Calculated properties

amorphous InZnO_x (In/Zn = 1/2), Zn atom (bonded to 4 O; to 5 O without the defect; 2.67 Å from the defect) at interstitial H (charge -1; as H on metal; nearest metals Zn at 1.7 Å, In at 2.0 Å, Zn at 2.7 Å, In at 2.8 Å and Zn at 2.9 Å); DFT (r2SCAN) (remark: such values missed their lab check; a learned potential made the glass; usually not the lowest form at this charge; includes a lasting rearrangement of the glass; the sign means little, as η is near 1); ⁶⁷Zn C_Q: -18.2 MHz; quadrupole asymmetry parameter η: 0.97
P21/c HfO2 co-doped with 12.5% Y and 6.25% Ti on the cation sublattice, charge-compensated by vacancies on 3.12% of O sites, stress-free, one quasi-random Hf26Y4Ti2O62 cell; DFT-PBEsol (remark: not checked against measurements; the polar phase is strongly distorted); energy relative to the polar orthorhombic Pca2_1 phase: -37.7 meV per formula unit
Se atom taking the place of an N dangling-bond atom backed by two Ga and one Al, near the interface of Si3N4 deposited on polar-face Al0.25Ga0.75N, 1.1 Å into the Al0.25Ga0.75N from interface 2, the N face, (000-1), of Al0.25Ga0.75N against Si3N4; HISS (remark: one site in one model; a metastable level in HSE06; includes a wider rearrangement of the stack; the carrier is trapped on other atoms nearby; the same calculation in HSE06 missed its lab check); thermodynamic charge-state transition energy (0/-2) from the valence band top of Al0.25Ga0.75N: 4.59 eV
HfSiO4 [I41/amd], B-P pair (BSi–PSi), charge -1, spin 1/2, about C1 symmetry, nucleus: O with 1 P at 1.60 Å and 2 Hf at 2.21 to 2.27 Å, 1.6 Å from the atom with the most spin; hybrid DFT (HSE06) (remark: this charge is never the stable one); ¹⁷O A_iso: -20.6 MHz; anisotropic ¹⁷O hyperfine coupling constant b (A∥ = a + 2b): -4.59 MHz; nuclear quadrupole coupling constant of ¹⁷O: -5.95 MHz; η: 0.43; net unpaired spin inside the atomic Voronoi polyhedron: 0.028 electrons; atomic s spin population ρs (PAW sphere): 0.002 electrons